Q: What does GGA-PBE give for Rb2Cs2PCl (space group R-3m)?
A: The volume is 48 Å³ per atom.

Task: estimate the GGA-PBE result for GaAlN2 (space group P3m1) (+3.6% biaxial strain in the (0001) plane, other dimensions held).
Answer: mean distance to the nearest neighbour 1.956 Å, shortest distance from Ga to its first shell of neighbours 1.989 Å and longest distance from Ga to its first shell of neighbours 2.008 Å